Simulation summary

We ran r2SCAN meta-GGA on La$_{7}$Ni$_{2}$S$_{2}$ in Imm2 and found that its mean Bader charge (La) is 0.92 e, its mean Bader charge (Ni) is -1.70 e and its mean Bader charge (S) is -1.51 e.
We ran r2SCAN+U on MgMn$_{2}$Ge$_{4}$O$_{12}$ in C2 and found that its mean Bader charge (Mg) is 1.78 e, its mean Bader charge (Mn) is 1.90 e, its mean Bader charge (Ge) is 2.51 e and its mean Bader charge (O) is -1.30 e.
When Rb$_{3}$NaFe$_{2}$Cl$_{8}$ in C2/m is calculated with r2SCAN+U+rVV10, the mean Bader charge (Rb) is 0.88 e, the mean Bader charge (Na) is 0.88 e, the mean Bader charge (Fe) is 1.31 e and the mean Bader charge (Cl) is -0.77 e.
We ran r2SCAN meta-GGA on MgAg2ZnAl in P3m1 and found that its mean Bader charge (Mg) is 1.57 e, its mean Bader charge (Ag) is -1.32 e, its mean Bader charge (Zn) is 0.06 e and its mean Bader charge (Al) is 1.02 e.
We ran r2SCAN+rVV10 on Sr$_{2}$LaYSe$_{4}$ in P2/m and found that its mean Bader charge (Sr) is 1.42 e, its mean Bader charge (La) is 1.60 e, its mean Bader charge (Y) is 1.79 e and its mean Bader charge (Se) is -1.55 e.
We ran r2SCAN+rVV10 on RaLa$_{2}$Br$_{8}$ in C2/m and found that its mean Bader charge (Ra) is 1.65 e, its mean Bader charge (La) is 2.03 e and its mean Bader charge (Br) is -0.71 e.
We ran r2SCAN meta-GGA on V$_{2}$CuZn in Pmma and found that its mean Bader charge (V) is 0.30 e, its mean Bader charge (Cu) is -0.44 e and its mean Bader charge (Zn) is -0.16 e.
We ran r2SCAN meta-GGA on Fe$_{5}$Co in P$\bar{1}$ and found that its mean Bader charge (Fe) is 0.04 e and its mean Bader charge (Co) is -0.20 e.
When Zr$_{2}$Co$_{12}$B$_{7}$ in P$\bar{6}$ is calculated with r2SCAN meta-GGA, the mean Bader charge (Zr) is 1.82 e, the mean Bader charge (Co) is -0.03 e and the mean Bader charge (B) is -0.47 e.
When Mn$_{2}$Au$_{6}$In in C2/m is calculated with r2SCAN meta-GGA, the mean Bader charge (Mn) is 1.04 e, the mean Bader charge (Au) is -0.49 e and the mean Bader charge (In) is 0.89 e.
We ran r2SCAN meta-GGA on La$_{2}$YAu in P4mm and found that its mean Bader charge (La) is 0.34 e, its mean Bader charge (Y) is 1.14 e and its mean Bader charge (Au) is -1.83 e.
We ran r2SCAN meta-GGA on La$_{4}$Sn$_{5}$Ge$_{2}$ in P2/m and found that its mean Bader charge (La) is 1.41 e, its mean Bader charge (Sn) is -0.73 e and its mean Bader charge (Ge) is -1.00 e.
When CuCdCl4·4H2O in P-1 is calculated with r2SCAN+U+rVV10, the mean Bader charge (Cu) is 1.18 e, the mean Bader charge (Cd) is 1.23 e, the mean Bader charge (O) is -1.23 e, the mean Bader charge (H) is 0.64 e and the mean Bader charge (Cl) is -0.64 e.
We ran r2SCAN meta-GGA on Na$_{3}$Eu(PO$_{4}$)$_{2}$ in C2/m and found that its mean Bader charge (Na) is 0.89 e, its mean Bader charge (Eu) is 2.19 e, its mean Bader charge (P) is 3.87 e and its mean Bader charge (O) is -1.58 e.
When La$_{2}$NiGa$_{8}$ in P4/mmm is calculated with r2SCAN meta-GGA, the mean Bader charge (La) is 1.23 e, the mean Bader charge (Ni) is -0.53 e and the mean Bader charge (Ga) is -0.24 e.
We ran r2SCAN meta-GGA on Na$_{2}$ZnPtO$_{4}$ in P2/m and found that its mean Bader charge (Na) is 0.87 e, its mean Bader charge (Zn) is 1.30 e, its mean Bader charge (Pt) is 1.52 e and its mean Bader charge (O) is -1.14 e.
When Tl$_{2}$Cu$_{2}$ThSe$_{4}$ in C2/m is calculated with r2SCAN+rVV10, the mean Bader charge (Tl) is 0.57 e, the mean Bader charge (Cu) is 0.34 e, the mean Bader charge (Th) is 2.17 e and the mean Bader charge (Se) is -1.00 e.
When Cs$_{2}$NbSeBr$_{5}$ in I4mm is calculated with r2SCAN+rVV10, the mean Bader charge (Cs) is 0.85 e, the mean Bader charge (Nb) is 2.03 e, the mean Bader charge (Se) is -0.65 e and the mean Bader charge (Br) is -0.61 e.
We ran r2SCAN meta-GGA on CaTm$_{2}$S$_{4}$ in Pnma and found that its mean Bader charge (Ca) is 1.55 e, its mean Bader charge (Tm) is 1.99 e and its mean Bader charge (S) is -1.38 e.
When Zr3Pt3Sb4 in I-43d is calculated with r2SCAN meta-GGA, the mean Bader charge (Zr) is 1.75 e, the mean Bader charge (Pt) is -1.56 e and the mean Bader charge (Sb) is -0.14 e.
We ran r2SCAN meta-GGA on Sc$_{6}$PdCu$_{5}$ in Cmmm and found that its mean Bader charge (Sc) is 1.51 e, its mean Bader charge (Pd) is -1.85 e and its mean Bader charge (Cu) is -1.44 e.
We ran r2SCAN+rVV10 on Na2HgGeS4 in I-4 and found that its mean Bader charge (Na) is 0.86 e, its mean Bader charge (Hg) is 0.58 e, its mean Bader charge (Ge) is 1.46 e and its mean Bader charge (S) is -0.94 e.
We ran r2SCAN meta-GGA on La$_{3}$Y$_{3}$Au$_{4}$ in Amm2 and found that its mean Bader charge (La) is 1.30 e, its mean Bader charge (Y) is 1.18 e and its mean Bader charge (Au) is -1.86 e.
We ran r2SCAN meta-GGA on CuAg4 in C2/m and found that its mean Bader charge (Cu) is 0.08 e and its mean Bader charge (Ag) is -0.02 e.